| Compound | Space group | System | Theory | Remark | Result |
|---|---|---|---|---|---|
| AlTiN2 | I41/amd | Ar_i diffusion, in its stable configuration Ar displaces N and occupies its site, in the direction of fastest diffusion, which lies in the (001) plane | r²SCAN+rVV10 + harmonic transition-state theory on rescaled r²SCAN geometries and vibrations | not checked against measurements; the small cell strains the interstitial, raising its energy; the small cell strains the saddle, raising its energy; most of the impurity would be trapped at vacancies, so a measured diffusivity would be lower | log₁₀[D(100 °C)/(m² s⁻¹)] -39.9; log₁₀[D(400 °C)/(m² s⁻¹)] -25.2; log₁₀[D(800 °C)/(m² s⁻¹)] -18.3; diffusion activation energy Q (from the slope of the Arrhenius plot at 400 °C) 2.45 eV; log10 D0 (D0 in m²/s, T = 400 °C) -6.8 |
| Ti2N | P42/mnm | S_i diffusion, S on the N site with that N atom displaced, slowest direction, in the (001) plane | RPBE + harmonic transition-state theory on rescaled r²SCAN geometries and vibrations | not checked against measurements; the lowest interstitial has a host atom off its site, which may take a high barrier to reach; in the undisturbed crystal it would dissolve less, bind to vacancies more strongly and perhaps move faster; one saddle of the network is mostly a move of host atoms, with an assumed prefactor; reaching this path from the most stable site may cost more | log₁₀[D(100 °C)/(m² s⁻¹)] -42.0; log₁₀[D(400 °C)/(m² s⁻¹)] -26.3; log₁₀[D(800 °C)/(m² s⁻¹)] -19.1; diffusion activation energy Q (from the slope of the Arrhenius plot at 400 °C) 2.60 eV; log10 D0 (D0 in m²/s, T = 400 °C) -6.9 |
| Ni3Si | Pm-3m | Cl_i diffusion | PBEsol + harmonic transition-state theory on rescaled r²SCAN geometries and vibrations | not checked against measurements; the small cell strains the interstitial, raising its energy; the small cell strains the saddle, raising its energy; most of the impurity would be trapped at vacancies, so a measured diffusivity would be lower; reaching this path from the most stable site may cost more | log₁₀[D(100 °C)/(m² s⁻¹)] -9.0; log₁₀[D(400 °C)/(m² s⁻¹)] -8.4; log₁₀[D(800 °C)/(m² s⁻¹)] -8.1; diffusion activation energy Q (from the slope of the Arrhenius plot at 400 °C) 0.11 eV; log10 D0 (D0 in m²/s, T = 400 °C) -7.5 |
| excess fluorine atom in a-W64B20N16 | - | ensemble average over cells, tunneling effects ignored | RPBE + harmonic transition-state theory on rescaled r²SCAN geometries and vibrations | not checked against measurements; a site's energy may be too low, if the glass itself settled; a most stable site has a host atom moved to another place, and a lower one may have been missed; one hop may have a higher saddle; a cell of the glass isn't fully settled; the settled glass's own saddles weren't calculated, which makes the barrier unsure; an unconverged hop may be higher; leaves out a cell with no converged saddle; for H in metallic glasses such barriers are mostly above the measured ones; a learned potential made the glass; may be off by several orders of magnitude | diffusion coefficient at 25 °C as log₁₀(D/(m²/s)) -61.2; diffusion coefficient at 100 °C as log₁₀(D/(m²/s)) -50.3; diffusion coefficient at 400 °C as log₁₀(D/(m²/s)) -31.0 |
| Zr | P63/mmc | C_i diffusion, along the fastest diffusion direction, in the (001) plane | PBEsol + harmonic transition-state theory on rescaled r²SCAN geometries and vibrations | the same calculation in r2SCAN missed its lab check on diffusivities | log₁₀[D(100 °C)/(m² s⁻¹)] -32.6; log₁₀[D(400 °C)/(m² s⁻¹)] -20.7; log₁₀[D(800 °C)/(m² s⁻¹)] -15.2; diffusion activation energy Q (from the slope of the Arrhenius plot at 400 °C) 1.98 eV; log10 D0 (D0 in m²/s, T = 400 °C) -5.9 |
| NiSi | Pnma | O_i diffusion, slowest axis ∥ [100] | RPBE + harmonic transition-state theory on rescaled r²SCAN geometries and vibrations | not checked against measurements | log₁₀[D(100 °C)/(m² s⁻¹)] -17.1; log₁₀[D(400 °C)/(m² s⁻¹)] -12.3; log₁₀[D(800 °C)/(m² s⁻¹)] -10.2; diffusion activation energy Q (from the slope of the Arrhenius plot at 400 °C) 0.78 eV; log10 D0 (D0 in m²/s, T = 400 °C) -6.5 |
| Al3Ni2 | P-3m1 | S_i diffusion, resting configuration: S substituting for Ni, displaced Ni atom pushed off its site, minimum-diffusivity direction [001] | r²SCAN + harmonic transition-state theory | not checked against measurements; the lowest interstitial has a host atom off its site, which may take a high barrier to reach; in the undisturbed crystal it would dissolve less, bind to vacancies more strongly and perhaps move faster; one saddle of the network is mostly a move of host atoms, with an assumed prefactor; reaching this path from the most stable site may cost more | log₁₀[D(100 °C)/(m² s⁻¹)] -45.1; log₁₀[D(400 °C)/(m² s⁻¹)] -27.7; log₁₀[D(800 °C)/(m² s⁻¹)] -19.6; diffusion activation energy Q (from the slope of the Arrhenius plot at 400 °C) 2.89 eV; log10 D0 (D0 in m²/s, T = 400 °C) -6.1 |
| TiRu | Pm-3m | N_i diffusion | PBEsol + harmonic transition-state theory on rescaled r²SCAN geometries and vibrations | not checked against measurements | log₁₀[D(100 °C)/(m² s⁻¹)] -32.4; log₁₀[D(400 °C)/(m² s⁻¹)] -20.9; log₁₀[D(800 °C)/(m² s⁻¹)] -15.5; diffusion activation energy Q (from the slope of the Arrhenius plot at 400 °C) 1.92 eV; log10 D0 (D0 in m²/s, T = 400 °C) -6.5 |
| NbSi2 | P6222 | P_i diffusion, kick-out path with P replacing lattice Si, fastest axis [001] | r²SCAN + harmonic transition-state theory | not checked against measurements; one saddle of the network is mostly a move of host atoms, with an assumed prefactor; most of the impurity would be trapped at vacancies, so a measured diffusivity would be lower | log₁₀[D(100 °C)/(m² s⁻¹)] -17.3; log₁₀[D(400 °C)/(m² s⁻¹)] -12.6; log₁₀[D(800 °C)/(m² s⁻¹)] -10.3; diffusion activation energy Q (from the slope of the Arrhenius plot at 400 °C) 0.79 eV; log10 D0 (D0 in m²/s, T = 400 °C) -6.6 |
| IrSi | Pnma | S_i diffusion, kick-out path with S replacing lattice Si, fastest axis [001] | r²SCAN+rVV10 + harmonic transition-state theory on rescaled r²SCAN geometries and vibrations | not checked against measurements; one saddle of the network is mostly a move of host atoms, with an assumed prefactor; most of the impurity would be trapped at vacancies, so a measured diffusivity would be lower | log₁₀[D(100 °C)/(m² s⁻¹)] -30.7; log₁₀[D(400 °C)/(m² s⁻¹)] -19.6; log₁₀[D(800 °C)/(m² s⁻¹)] -14.5; diffusion activation energy Q (from the slope of the Arrhenius plot at 400 °C) 1.83 eV; log10 D0 (D0 in m²/s, T = 400 °C) -5.9 |
| AlTi2C | P63/mmc | N_i diffusion, along the fastest diffusion direction, in the (001) plane | r²SCAN+rVV10 + harmonic transition-state theory on rescaled r²SCAN geometries and vibrations | not checked against measurements; most of the impurity would be trapped at vacancies, so a measured diffusivity would be lower; reaching this path from the most stable site may cost more | log₁₀[D(100 °C)/(m² s⁻¹)] -25.0; log₁₀[D(400 °C)/(m² s⁻¹)] -16.3; log₁₀[D(800 °C)/(m² s⁻¹)] -12.3; diffusion activation energy Q (from the slope of the Arrhenius plot at 400 °C) 1.44 eV; log10 D0 (D0 in m²/s, T = 400 °C) -5.5 |
| TaSi2 | P6222 | Cl migration by the interstitial mechanism, in the slowest direction, along [001] | r²SCAN + harmonic transition-state theory | not checked against measurements; one saddle of the network is mostly a move of host atoms, with an assumed prefactor; most of the impurity would be trapped at vacancies, so a measured diffusivity would be lower | log₁₀[D(100 °C)/(m² s⁻¹)] -18.9; log₁₀[D(400 °C)/(m² s⁻¹)] -13.7; log₁₀[D(800 °C)/(m² s⁻¹)] -11.3; diffusion activation energy Q (from the slope of the Arrhenius plot at 400 °C) 0.85 eV; log10 D0 (D0 in m²/s, T = 400 °C) -7.3 |
| Os | P63/mmc | F_i diffusion, along the slowest direction, in the (001) plane | r²SCAN + harmonic transition-state theory | not checked against measurements; most of the impurity would be trapped at vacancies, so a measured diffusivity would be lower; reaching this path from the most stable site may cost more | log₁₀[D(100 °C)/(m² s⁻¹)] -25.9; log₁₀[D(400 °C)/(m² s⁻¹)] -17.2; log₁₀[D(800 °C)/(m² s⁻¹)] -13.1; diffusion activation energy Q (from the slope of the Arrhenius plot at 400 °C) 1.45 eV; log10 D0 (D0 in m²/s, T = 400 °C) -6.3 |
| TiC | Fm-3m | Cl migration by the interstitial mechanism, at rest Cl takes a site of C and pushes that atom out | r²SCAN+rVV10 + harmonic transition-state theory on rescaled r²SCAN geometries and vibrations | not checked against measurements; the lowest interstitial has a host atom off its site, which may take a high barrier to reach; the small cell strains the saddle, raising its energy; a lower path may have been missed; most of the impurity would be trapped at vacancies, so a measured diffusivity would be lower | log₁₀[D(100 °C)/(m² s⁻¹)] -89.7; log₁₀[D(400 °C)/(m² s⁻¹)] -52.6; log₁₀[D(800 °C)/(m² s⁻¹)] -35.4; diffusion activation energy Q (from the slope of the Arrhenius plot at 400 °C) 6.16 eV; log10 D0 (D0 in m²/s, T = 400 °C) -6.5 |